First-principles data

[r2SCAN+D4] GeS7Sb4 (P-3m1): D_calc = 4.58 g cm⁻³, E_hull (compound itself excluded from the hull) = 92 meV/atom
[DFT (r2SCAN)] AlInTe2 (I4/mcm): formation energy per atom = -0.5 eV/atom